crystal	symmetry	system	functional	remark	RPBE dissociative adsorption energy of NH3 (adjacent fragments) [eV]
Sc2CSe	P6_3/mmc, No. 194	(10-10) surface	RPBE	on (10−10), N next to Sc, H to C	-0.68